Simulation summary

compound; space group; method; remark; result
CdHg3Se4; Pmn21, no. 31; r2SCAN with spin–orbit coupling; The undoped crystal's own electrons and holes change the coefficient by 10 μV/K or more up to 10¹⁹ per cm³ at 300 K, up to 10²⁰ at 600 K and up to 10²⁰ at 900 K, and the second set's often at heavier doping and lower temperature too. Those values, of which some even have their sign reversed, hang on the gap, and on giving electrons and holes the same relaxation time. r2SCAN can close a real gap. HSE06 gives these bands a gap of 0.21 eV; "undoped thermopower at 300 K with ∇T along c -91 μV K⁻¹; undoped thermopower at 600 K with ∇T along c -83 μV K⁻¹; undoped thermopower at 900 K with ∇T along c -78 μV K⁻¹"
Hf2N2S; P-3m1, no. 164; HSE06 with spin–orbit coupling; -; undoped Seebeck coefficient at 900 K -126 μV K⁻¹
AlGaInSb3; Imm2, no. 44; r2SCAN with spin–orbit coupling; The undoped crystal's own electrons and holes change the coefficient by 10 μV/K or more up to 10¹⁸ per cm³ at 600 K and up to 10¹⁹ at 900 K, and the second set's often at heavier doping and lower temperature too. Those values, of which some even have their sign reversed, hang on the gap, and on giving electrons and holes the same relaxation time. r2SCAN usually makes a gap too narrow. HSE06 gives these bands a gap of 0.72 eV; "undoped thermopower at 300 K with ∇T along c -515 μV K⁻¹; undoped thermopower at 600 K with ∇T along c -226 μV K⁻¹; undoped thermopower at 900 K with ∇T along c -136 μV K⁻¹"
SnHgTl2Te4; I-42m, no. 121; r2SCAN with spin–orbit coupling; The undoped crystal's own electrons and holes change the coefficient by 10 μV/K or more up to 10¹⁸ per cm³ at 300 K, up to 10¹⁹ at 600 K and up to 10²⁰ at 900 K, and the second set's often at heavier doping and lower temperature too. Those values, of which some even have their sign reversed, hang on the gap, and on giving electrons and holes the same relaxation time. r2SCAN usually makes a gap too narrow. HSE06 gives these bands a gap of 0.38 eV; "intrinsic Seebeck coefficient along the a axis at 300 K -118 μV K⁻¹; intrinsic Seebeck coefficient along the a axis at 600 K -95 μV K⁻¹; intrinsic Seebeck coefficient along the a axis at 900 K -98 μV K⁻¹; undoped thermopower at 300 K with ∇T along c -398 μV K⁻¹; undoped thermopower at 600 K with ∇T along c -273 μV K⁻¹; undoped thermopower at 900 K with ∇T along c -224 μV K⁻¹"
NiZrGe; Pnma, no. 62; r2SCAN with spin–orbit coupling; The undoped crystal's own electrons and holes change the coefficient by 10 μV/K or more up to 10²¹ per cm³ at 300 K, up to 10²¹ at 600 K and up to 10²¹ at 900 K, and the second set's often at heavier doping and lower temperature too. Those values, of which some even have their sign reversed, hang on the overlap, and on giving electrons and holes the same relaxation time. HSE06 gives these bands no gap; "undoped Seebeck coefficient at 300 K -42 μV K⁻¹; undoped Seebeck coefficient at 600 K -53 μV K⁻¹; undoped Seebeck coefficient at 900 K -57 μV K⁻¹"
CuCaP; P63/mmc, no. 194; HSE06 with spin–orbit coupling; -; "intrinsic Seebeck coefficient along the a axis at 300 K 447 μV K⁻¹; intrinsic Seebeck coefficient along the a axis at 600 K 240 μV K⁻¹; intrinsic Seebeck coefficient along the a axis at 900 K 175 μV K⁻¹; undoped thermopower at 300 K with ∇T along c -195 μV K⁻¹; undoped thermopower at 600 K with ∇T along c -176 μV K⁻¹; undoped thermopower at 900 K with ∇T along c -176 μV K⁻¹"
CuBaP; P63/mmc, no. 194; HSE06 with spin–orbit coupling; -; "intrinsic Seebeck coefficient along the a axis at 300 K 36 μV K⁻¹; intrinsic Seebeck coefficient along the a axis at 600 K 42 μV K⁻¹; intrinsic Seebeck coefficient along the a axis at 900 K 40 μV K⁻¹; undoped thermopower at 300 K with ∇T along c -120 μV K⁻¹; undoped thermopower at 600 K with ∇T along c -127 μV K⁻¹; undoped thermopower at 900 K with ∇T along c -132 μV K⁻¹"
CdHgSe2; Pmn21, no. 31; r2SCAN with spin–orbit coupling; The undoped crystal's own electrons and holes change the coefficient by 10 μV/K or more up to 10¹⁸ per cm³ at 300 K, up to 10¹⁹ at 600 K and up to 10²⁰ at 900 K, and the second set's often at heavier doping and lower temperature too. Those values, of which some even have their sign reversed, hang on the gap, and on giving electrons and holes the same relaxation time. r2SCAN usually makes a gap too narrow. HSE06 gives these bands a gap of 0.56 eV; "undoped thermopower at 300 K with ∇T along c -188 μV K⁻¹; undoped thermopower at 600 K with ∇T along c -128 μV K⁻¹; undoped thermopower at 900 K with ∇T along c -109 μV K⁻¹"